Computed values

ωB97X-D3(BJ) predicts that gaseous Ru(allyl)I(CO)2⁻ (doublet, anion of: (allyl)dicarbonyliodoruthenium) has an I Hirshfeld spin population of 0.11 and a Hirshfeld spin population on each CO ligand of 0.03. r2SCAN+rVV10 predicts that the reaction Si-Si + H2O → Si-OH + H-Si of one molecule with one Si-Si bond in amorphous Si44O66 cell representing SiOₓ at x = 1.5 (at one 2.31 Å bond picked as typical, with the attacked Si bonded to 1 O and 3 Si, and the leaving Si to 3 O and 1 Si at angles of 105°, 111° and 116° to the bond, in the product) (remark: the glass is a bond-switching model) has a net atomic charge on the attacked Si (Bader) of 1.62 e, a q_Bader(leaving Si) of 3.15 e, a QTAIM charge of the molecule's O atom of -1.50 e and an AIM charge on the hydrogen atom being transferred of -0.68 e.